Simulation summary

Compound & Symmetry & Functional & ρλ product along the least favorable axis [×10⁻¹⁶ Ω m²] \\
\hline
TiNiP₂ & Pnma, no. 62 & r2SCAN meta-GGA & 22.4 \\